DFT results

- Sc2Zr3Al3 (Pm): r2SCAN avg. Bader vol. (Sc) 12.8 Å³, avg. Bader vol. (Zr) 20.2 Å³, avg. Bader vol. (Al) 25.9 Å³
- triclinic C14H14N2O4Zn (P-1): r2SCAN+rVV10 electron effective mass mn* (density of states) 4.2 m0, 300 K effective density of conduction-band states NC 2.2e+20 per cm³, energy separation between the two lowest conduction bands 0.19 eV, hole effective mass mp* 18 m0, DOS effective mass m*_DOS (holes) 13 m0, NV (300 K) 1.2e+21 per cm³